Relaxed structures from a DFT study of the aqueous cleavage of the In-N bond of In(OH)2(H2O)-NHIn(OH)2(H2O) (a cluster model of InN) by OH⁻; 3 further explicit waters, hydrolysis

They can include metastable forms and fragments. Learned potentials proposed many of the starting structures.

The products' complex (16 H, 2 In, 1 N and 10 O atoms, charge -1, singlet), relaxed in B3LYP-D4 in a continuum of water:
29
pbc="F F F"
O 0.399 -1.907 0.041
In 0.951 -0.68 1.709
O -2.235 1.347 -0.126
O -1.283 -0.107 1.749
N 3.195 -1.155 1.349
In -1.607 0.891 -2.092
O -1.457 2.884 -2.832
O -2.976 0.113 -3.47
O 1.314 1.028 0.183
O 0.485 0.579 -2.213
O 1.376 0.866 3.095
O 0.653 -2.17 3.198
O -1.681 -1.269 -1.268
H 1.119 -1.926 -0.606
H -2.103 2.292 0.04
H 0.379 -2.993 2.769
H -1.641 0.503 1
H 3.37 -2.16 1.27
H -2.345 3.226 -3.016
H -1.493 0.346 2.58
H -1.757 -1.912 -1.988
H 0.877 1.849 0.457
H 3.773 -0.808 2.119
H 1.269 0.512 3.99
H 3.545 -0.719 0.492
H 0.871 1.259 -2.785
H 0.995 0.849 -0.775
H -0.828 -1.532 -0.738
H -3.164 0.795 -4.132

The reactants' complex (16 H, 2 In, 1 N and 10 O atoms, charge -1, singlet), relaxed in B3LYP-D4 in a continuum of water:
29
pbc="F F F"
O -3.271 0.001 -2.398
In -1.424 -0.005 -1.441
O -0.552 1.799 -2.231
O 0.093 -1.254 -2.226
N -1.071 0.61 0.603
In 0.558 -0.442 1.708
O 1.767 -0.573 -0.319
O 2.379 -1.025 2.617
O -0.276 -0.159 3.653
O 1.693 2.113 -0.972
O -0.235 -2.392 1.185
O 1.493 1.805 1.703
O -2.226 -1.956 -0.352
H -3.319 0.782 -2.969
H -0.422 1.727 -3.188
H -0.181 -2.181 -2.156
H 1.183 -0.937 -1.058
H -1.927 0.471 1.147
H 1.937 0.355 -0.604
H 0.83 2.04 -1.514
H -2.34 -2.702 -0.959
H -1.186 0.161 3.576
H 2.295 2.684 -1.469
H -0.459 -2.877 1.992
H 2.385 1.776 2.084
H 1.621 2.056 0.752
H 3.002 -1.278 1.921
H -0.894 1.617 0.628
H -1.454 -2.216 0.285

The reactants' complex (16 H, 2 In, 1 N and 10 O atoms, charge -1, singlet), relaxed in B3LYP-D4 in a continuum of water:
29
pbc="F F F"
O -1.368 0.841 -3.294
In -0.045 0.383 -1.758
O 1.517 1.82 -2.111
O 1.294 -1.251 -1.837
N -0.286 1.092 0.297
In 0.017 -0.501 1.761
O 2.094 -0.844 0.678
O -3.534 -0.096 0.447
O 1.185 -0.309 3.469
O 3.03 1.639 0.047
O -1.956 -0.197 2.563
O -0.498 -2.379 0.935
O -1.66 -1.249 -1.18
H -1.016 1.6 -3.782
H 1.999 1.607 -2.924
H 0.802 -2.082 -1.913
H 1.858 -1.119 -0.26
H -1.221 1.482 0.435
H 2.528 0.039 0.548
H -2.964 -0.122 1.281
H -1.229 -1.794 -0.452
H 0.606 -0.094 4.216
H 3.964 1.693 -0.204
H -2.205 -0.928 3.148
H 0.302 -2.863 0.68
H 2.511 1.728 -0.816
H -3.687 0.844 0.275
H 0.371 1.86 0.457
H -2.407 -0.799 -0.707
